DFT results

[LDA] Lu-substituted wurtzite Al0.75Sc0.25N (2.08% cation-site substitution), no applied stress, one quasirandom Al35Sc12LuN48 supercell, single-domain homogeneous reversal by way of the h-BN-type structure (remark: not checked against measurements): switching barrier = 80.9 meV per formula unit, energy of the reversed state relative to the start, with the dopants left in place = 7.0 meV per formula unit, spontaneous polarization (half the charge switched along c) = 115.7 μC/cm²
[B2GP-PLYP-D3(BJ)//ωB97X-D3(BJ)] the gas-phase ion-pair formation e⁻ + Ta(SH)3 → Ta(SH)2⁺ (rearranged) + SH⁻ + e⁻ (remark: not checked against measurements; a ground state's spin is unsure; the neutral has a lower form): thermochemical threshold energy at 0 K = 7.67 eV
[HSE06 ΔSCF on r2SCAN geometries] m-hafnium dioxide, fluorine-magnesium pair (FO–MgHf), charge -1, on the O site with 3 Hf at 2.04 to 2.14 Å, atom: F with 2 Hf at 2.13 to 2.23 Å, 1 Mg at 2.19 Å and 4 O at 2.54 to 2.77 Å, part of the defect (remark: such values missed their lab check, which had only other elements): core-level F 1s binding-energy shift (relative to F on O's site at charge +1) = -1.04 eV
[r²SCAN] a-InGaZnO (In:Ga:Zn = 1:3:6), Zn atom (bonded to 5 O; 3.62 Å from the defect) at an O vacancy holding one H (charge +1; as H on metal; the missing O was bonded to 1 Ga and 2 Zn; nearest metals Ga at 1.8 Å, Zn at 1.9 Å, Zn at 2.3 Å, Zn at 2.6 Å and Ga at 3.3 Å) (remark: not checked against measurements; a learned potential made the glass; without the cell's charged background, about 0.2 eV higher per unit of positive charge; with the core hole its sign may differ): initial-state Zn 1s binding-energy shift (relative to its element's mean in the defect-free film) = -0.24 eV, initial-state Zn 1s binding-energy shift (relative to the same atom without the defect) = 0.05 eV
[rev-vdW-DF2] a parallel bilayer of H-MoTe2 in AbA BcB stacking, at +4% biaxial strain, sites lettered from the bottom, anions in capitals (remark: not checked against measurements): electrostatic potential step (vacuum above minus below) = -76.9 mV, interlayer shear mode of rigid layers = 17.4 cm-1, interlayer breathing mode of rigid layers = 25.7 cm-1, splitting of the top two valence bands at K = 88 meV, mean electrostatic potential at the upper layer's atoms minus the lower's = -74.7 mV
[harmonic transition-state theory on optB88-vdW//rev-vdW-DF2] formation of cyclo[C(CH2CH3)CH2CH2CHCHCH]* and H* from cyclo[C(CH2CH3)CH2CH2CH2CHCH]* on the Ru(0001) facet (remark: the same calculation in rev-vdW-DF2 missed its lab check on barriers): log10 of the forward rate constant in s⁻¹ (200 °C) = 7.6, log10 of the forward rate constant in s⁻¹ (300 °C) = 8.7, log10 of the forward rate constant in s⁻¹ (400 °C) = 9.5, log10 of the backward rate constant in s⁻¹ (300 °C, per site at unit coverages) = 5.7
[r2SCAN ΔSCF on r2SCAN+rVV10 geometries] bare Al(111), Mo atom (in Cl3MoO; bonded to O and 3 Cl, and to 3 Al of the surface) of the adsorbed product of the step MoOCl4 → MoOCl3* + Cl*, coverage 0.91 per nm² (remark: not checked against measurements; the product may have lower forms; less sure for a transition metal in a compound): core-level Mo 3d5/2 binding-energy shift (relative to Mo bonded to O and 4 Cl in gaseous MoOCl4, after adding the adsorbate-free surface's work function) = -7.23 eV, initial-state part of the Mo 3d5/2 shift (relative to Mo bonded to O and 4 Cl in gaseous MoOCl4, after adding the adsorbate-free surface's work function) = -4.07 eV, final-state (screening) part of the Mo 3d5/2 shift (relative to Mo bonded to O and 4 Cl in gaseous MoOCl4, after adding the adsorbate-free surface's work function) = -3.16 eV
[r²SCAN] a-InGaZnO (In:Ga:Zn = 2:1:1), In atom (bonded to 5 O; 3.25 Å from the defect) at interstitial H (charge +1; as a hydroxyl; nearest metals Zn at 2.3 Å, Ga at 2.4 Å, Zn at 2.9 Å, Zn at 3.0 Å and In at 3.0 Å) (remark: such values missed their lab check, which had only other elements; a learned potential made the glass; the structure isn't a minimum in HSE06): quadrupole coupling C_Q of ¹¹⁵In = -368 MHz, field-gradient asymmetry η = 0.62